First-principles data

crystal; symmetry; method; remark; highest-frequency Γ mode without LO–TO splitting [cm^-1]
B4PAs2Sb; Pmm2; GFN1-xTB (tight binding); without LO-TO splitting; 735